* Rh2MnSi (space group P4/mmm): r2SCAN Rh 4d PDOS at EF (states/eV/Rh atom) 0.37, Mn 3d PDOS at EF (states/eV/Mn atom) 0.15, Si 3p PDOS at EF (states/eV/Si atom) 0.18
* BaAg2SiSe2S2 (space group C2): r2SCAN+rVV10 Vzz at the Ag nucleus -12.0 ×10²¹ V/m², asymmetry parameter of the electric field gradient at Ag 0.69, Vzz at the Ba nucleus -3.69 ×10²¹ V/m², asymmetry parameter of the electric field gradient at Ba 0.42, magnitude of CQ(Ba) 21.0 MHz, maximum barium nuclear quadrupole resonance (NQR) frequency 10.8 MHz
* Ti6GaAl (space group P-6m2): r2SCAN imaginary dielectric function ε2 (interband only) at 3 eV 16, imaginary dielectric function ε2 (interband only) at 5 eV 7.0
* HfPdAl (space group Pnma): r2SCAN Hf 5d PDOS at EF (states/eV/Hf atom) 0.97, Pd 4d PDOS at EF (states/eV/Pd atom) 0.17, Al 3p PDOS at EF (states/eV/Al atom) 0.34
* C34H42Cl2N2 (space group P-1): r2SCAN+rVV10 average volume per atom 8 Å^3/atom
* Ba2RhAg (space group R3m): r2SCAN+rVV10 Ba 5d PDOS at EF (states/eV/Ba atom) 0.20, Rh 4d PDOS at EF (states/eV/Rh atom) 0.27, Ag 4d PDOS at EF (states/eV/Ag atom) 0.050
* La2Pd6GeB (space group R-3m): r2SCAN unscreened Drude plasma energy 3.01 eV, minimum unscreened plasma energy over polarizations 2.41 eV, lowest plasmon energy 10.72 eV, percentage of solar radiation absorbed by an opaque slab 47 %, daylight transmittance of a 10 nm film 29 %, spectral width of the hyperbolic regime 0.00 eV
* cubic holmium dihydride: r2SCAN ⟨ε2^inter⟩ (800–2500 nm) 0.00
* Ba2GeSbTe5 (space group Cmc21): r2SCAN+rVV10 average net Bader charge per Ba atom 1.41 e, average net Bader charge per Ge atom 0.38 e, average net Bader charge per Sb atom 0.66 e, average net Bader charge per Te atom -0.77 e
* Bi2Se4Cl7 (space group P-1): r2SCAN+rVV10 shifted to the HSE06 gap calculated absorption onset relative to the band gap 0.05 eV, photon energy at which the direct absorption coefficient reaches 10 μm⁻¹ 1.75 eV
* Hf2Pt2In (space group P4/mbm): r2SCAN average net Bader charge per Hf atom 1.83 e, average net Bader charge per Pt atom -1.82 e, average net Bader charge per In atom -0.01 e
* CsNiI3 (space group P63/mmc): r2SCAN+U+rVV10 valence-band separation Ev1 − Ev2 within the VBM spin channel 0.04 eV
* LaAg8Ga4 (space group I4/mmm): r2SCAN La 5d PDOS at EF (states/eV/La atom) 1.02, La 4f PDOS at EF (states/eV/La atom) 0.073, Ag 4d PDOS at EF (states/eV/Ag atom) 0.052, Ga 4s PDOS at EF (states/eV/Ga atom) 0.075, Ga 4p PDOS at EF (states/eV/Ga atom) 0.35
* calcium iodide (CaI2) (space group P-3m1): r2SCAN+rVV10 elastic constant C11 33.1 GPa, elastic constant C12 8.7 GPa, elastic constant C13 7.3 GPa, elastic constant C33 19.3 GPa, elastic constant C44 5.8 GPa, elastic constant C14 -2.4 GPa
* CdO (space group P3m1): r2SCAN distance to the convex hull 84 meV atom⁻¹, cohesive energy (E_coh) 3.13 eV per atom, density ρ 6.54 g cm⁻³; vs lab value: CdO (Fm-3m): cohesive energy 148 kcal/mol (six-coordinate structure); CdO (cubic, Fm-3m): density 8150 kg/m³, or 8.15 g/cm³ (298 K)
* BaCaLa2Ir (space group P4/mmm): r2SCAN Vzz at the Ba nucleus 1.82 ×10²¹ V/m², asymmetry parameter of the electric field gradient at Ba 0.00, magnitude of CQ(Ba) 10.4 MHz, maximum barium nuclear quadrupole resonance (NQR) frequency 5.20 MHz, Vzz at the Ca nucleus -6.65 ×10²¹ V/m², asymmetry parameter of the electric field gradient at Ca 0.00
* Sc4Pd2CuZn (space group R-3m): r2SCAN λ at the reflectance dip 470 nm, reflectance at the dip 25 %
* θ-CuGa2 (space group P4/mmm): r2SCAN NN Ga–Ga separation 2.49 angstrom, minimum Cu–Ga interatomic distance 2.57 angstrom
* Ag2AuGe (space group C2/c): r2SCAN imaginary dielectric function ε2 (interband only) at 0.5 eV 69, imaginary dielectric function ε2 (interband only) at 0.75 eV 56, imaginary dielectric function ε2 (interband only) at 1 eV 43, imaginary dielectric function ε2 (interband only) at 1.25 eV 29, imaginary dielectric function ε2 (interband only) at 1.5 eV 23, imaginary dielectric function ε2 (interband only) at 2 eV 15
* ScPd4In3 (space group I4/mmm): r2SCAN Sc 3d orbital occupancy per atom 1.7, centroid of the occupied Sc 3d PDOS (EF = 0) -2.55 eV, Pd 4d orbital occupancy per atom 9.4, centroid of the occupied Pd 4d PDOS (EF = 0) -3.34 eV, In 5s orbital occupancy per atom 1.0, centroid of the occupied In 5s PDOS (EF = 0) -6.52 eV
* BaAu2GaAl (space group P4/nmm): r2SCAN D(EF) 0.57 per eV per atom
* NbFe4Si2 (space group P42/mnm): r2SCAN intraband plasma frequency 3.01 eV, r.m.s. Fermi speed 2.45 ×10⁵ m/s, ρ0λ product 15.1 ×10⁻¹⁶ Ω m², ωp,min 2.83 eV, largest principal plasma frequency 3.34 eV, resistivity × MFP along the best axis 11.5 ×10⁻¹⁶ Ω m²
* Ti3ZnN (space group Pm-3m): r2SCAN reflectance at a wavelength of 450 nm 56 %, reflectance at a wavelength of 550 nm 50 %, reflectance at a wavelength of 633 nm 56 %, reflectance at a wavelength of 650 nm 57 %
* NbPtGa (space group P63/mmc): r2SCAN reflectance at a wavelength of 450 nm 54 %, reflectance at a wavelength of 550 nm 55 %, reflectance at a wavelength of 633 nm 57 %, reflectance at a wavelength of 650 nm 58 %